First-principles data

LDA on PBEsol geometries predicts that randomly placed Ir vacancies in IrAl (#221) (11.8 per 100 lattice sites, or 24% of the Ir sites) has a DOS at EF of 0.24 states/(eV atom).

r²SCAN on PBEsol geometries predicts that randomly placed interstitial O atoms in molybdenum disilicide (#139) (3.2 per 100 lattice sites) has a DOS at EF of 0.074 states/(eV atom).

RPBE on rescaled r²SCAN geometries gives a free-standing 0.63 nm thick (110) film of rhodium aluminide (#221) (3 atomic layers) a DOS at EF of 0.513 states/(eV atom).

r²SCAN on PBEsol geometries gives randomly placed Al vacancies in Ni₂Al₃ (#164) (3.0 per 100 lattice sites, or 5% of the Al sites) a DOS at EF of 0.29 states/(eV atom).

PBEsol predicts that randomly placed interstitial C atoms in NiAl (Pm-3m) (11.8 per 100 lattice sites, begun on the site that a learned potential chose) (remark: the interstitials may not be on their most stable site; many interstitials left their starting site; many defects may have changed form on relaxing; a cell changed shape, which a film might not allow) has a DOS at EF of 0.38 states/(eV atom).

r²SCAN on PBEsol geometries predicts that randomly placed Si atoms on Ni sites in nickel disilicide (#225) (2.9 per 100 lattice sites, or 9% of the Ni sites) has a DOS at EF of 0.28 states/(eV atom).

LDA on PBEsol geometries gives randomly placed W atoms on Al sites in RuAl (Pm-3m) (2.8 per 100 lattice sites, or 6% of the Al sites) a DOS at EF of 0.74 states/(eV atom).

PBEsol on rescaled r²SCAN geometries predicts that a free-standing 1.21 nm thick (110) film of Rh (Fm-3m) (9 atomic layers, with 9.8 Cl atoms/nm² adsorbed in an ordered layer on the top face) (remark: functionals differ widely on its moments) has a density of states at the Fermi energy per conductor atom of 1.46 states/(eV atom).

r²SCAN on PBEsol geometries gives randomly placed interstitial C atoms in NiSi (Pnma) (12.0 per 100 lattice sites, begun on the site that a learned potential chose) (remark: the interstitials may not be on their most stable site; the lattice partly rebuilt itself on relaxing; a cell changed shape, which a film might not allow) a DOS at EF of 0.30 states/(eV atom).

LDA on PBEsol geometries predicts that randomly placed N vacancies in Ta2N (P-3m1) (3.0 per 100 lattice sites, or 9% of the N sites) has a DOS at EF of 0.45 states/(eV atom).

PBEsol gives a-Ir₆₅P₃₅ (melt-quenched) (remark: a learned potential made the glass) a density of states at the Fermi energy N(EF) of 0.58 states/(eV atom).

r²SCAN on PBEsol geometries gives randomly placed P atoms on Cu sites in copper (#225) (2.9 per 100 lattice sites) a DOS at EF of 0.28 states/(eV atom).

RPBE on rescaled PBEsol geometries gives a free-standing 0.69 nm thick (110) film of platinum (#225) (5 atomic layers) a DOS at EF of 2.37 states/(eV atom).

r2SCAN gives a free-standing 2.37 nm thick (111) film of silver (#225) (10 atomic layers) a DOS at EF of 0.269 states/(eV atom).

PBEsol predicts that randomly placed Ir vacancies in iridium monosilicide (#62) (3.0 per 100 lattice sites, or 6% of the Ir sites) has a DOS at EF of 0.33 states/(eV atom).

PBEsol predicts that randomly placed Hf vacancies in HfAl (#63) (6.2 per 100 lattice sites, or 12% of the Hf sites) has a DOS at EF of 0.65 states/(eV atom).